{"formula": "CeAuCd intermetallic", "sg": "P-62m, hexagonal", "xc": "r²SCAN", "heat of formation [eV atom⁻¹]": -0.7}
{"formula": "Br₂Cl₂KNbO", "sg": "C2, monoclinic", "xc": "r2SCAN+rVV10", "hull distance [meV/atom]": 5, "atomization energy per atom [eV atom⁻¹]": 4.21, "density [g/cc]": 3.48}
{"formula": "LiSrAs", "sg": "Pnma", "xc": "r²SCAN", "density-of-states mass of conduction electrons [m_e]": 0.66, "N_c at 300 K [cm⁻³]": 1.3e+19, "gap to the next-higher conduction band [eV]": 0.39, "hole mass [m_e]": 0.51, "density of states effective mass of holes [m_e]": 0.58, "effective density of states in the valence band at 300 K [cm⁻³]": 1.1e+19}
{"formula": "Ir₃Zn₅ intermetallic", "sg": "Cmmm, orthorhombic", "xc": "r²SCAN", "color coordinate L*": 78, "CIE a*": 0.00, "CIELAB b* (+ yellow, − blue)": 3, "CIELAB chroma": 3}
{"formula": "α-LiNOSi", "xc": "r2SCAN + spin-orbit coupling", "valence-band spin-splitting energy [meV]": 0.00, "conduction-band spin splitting [meV]": 0.00}
{"formula": "Sc4Pd2AuZn", "sg": "R-3m", "xc": "r²SCAN", "3d orbital population per Sc atom (occupied states)": 1.9, "occupied Sc 3d band centre relative to E_F [eV]": -2.13, "4d orbital population per Pd atom (occupied states)": 9.3, "occupied Pd 4d band centre relative to E_F [eV]": -3.50, "5d orbital population per Au atom (occupied states)": 9.6, "occupied Au 5d band centre relative to E_F [eV]": -5.49}
{"formula": "titanium niobium gallium nitride (TiNb₃Ga₂N₂)", "sg": "P3m1, trigonal", "xc": "r²SCAN", "interband imaginary permittivity ε″ at 0.5 eV": 35, "interband imaginary permittivity ε″ at 0.75 eV": 33, "interband imaginary permittivity ε″ at 1 eV": 36, "interband imaginary permittivity ε″ at 1.25 eV": 27, "interband imaginary permittivity ε″ at 1.5 eV": 22, "interband imaginary permittivity ε″ at 2 eV": 27}
{"formula": "Ti₅NbZn₂ intermetallic", "sg": "I4/mmm, tetragonal", "xc": "r²SCAN", "3d orbital population per Ti atom (occupied states)": 3.0, "occupied Ti 3d band centre relative to E_F [eV]": -1.20, "4d orbital population per Nb atom (occupied states)": 4.7, "occupied Nb 4d band centre relative to E_F [eV]": -1.42, "3d orbital population per Zn atom (occupied states)": 9.9, "occupied Zn 3d band centre relative to E_F [eV]": -7.13}
{"formula": "AsNNb₃", "sg": "Cmcm, orthorhombic", "xc": "r²SCAN", "Re(ε) at 633 nm": -2.7, "imaginary permittivity ε″ at 633 nm": 21}
{"formula": "O₉Si₃TaTl", "sg": "P-6c2, hexagonal", "xc": "r²SCAN", "volume [Å3/atom]": 14}
{"formula": "Ti₄Zn₅Al₂ intermetallic", "sg": "P2/m, monoclinic", "xc": "r²SCAN", "DOS at the Fermi level [per eV per atom]": 0.45}
{"formula": "C₇H₅FeNO₅", "sg": "P2₁/c, monoclinic", "xc": "r2SCAN+rVV10", "m_e* along a [m_e]": 1.2, "effective mass of electrons along the ab-plane normal [m_e]": 19, "electron m* (∥ b) [m_e]": 33}
{"formula": "Cd2Br3F", "sg": "C2/m", "xc": "r2SCAN+rVV10", "heat of formation [eV atom⁻¹]": -1.4}
{"formula": "AgAuSbTe₃", "sg": "P2₁/m, monoclinic", "xc": "r2SCAN+rVV10", "intraband plasma frequency [eV]": 3.47, "root-mean-square Fermi velocity [×10⁵ m/s]": 5.70, "ρλ [×10⁻¹⁶ Ω m²]": 25.5, "lowest plasma frequency ω_p [eV]": 2.91, "largest principal plasma frequency [eV]": 3.89, "ρλ along the most favorable axis [×10⁻¹⁶ Ω m²]": 20.7}
{"formula": "ordered PuI₀.₅Cl₁.₅", "sg": "C2/m, monoclinic", "xc": "r2SCAN+U", "zz component of the I electric-field-gradient tensor in its principal axis system [×10²¹ V/m²]": 7.35, "η_Q(I)": 0.09, "absolute value of eQV_zz/h at the iodine nucleus [MHz]": 122, "highest pure quadrupole resonance frequency of iodine [MHz]": 36.6}
{"formula": "Cu₃GeSc₃Si₂", "sg": "P-62m, hexagonal", "xc": "r²SCAN", "color coordinate L*": 75, "CIE a*": 0.00, "CIELAB b* (+ yellow, − blue)": 1, "CIELAB chroma": 1}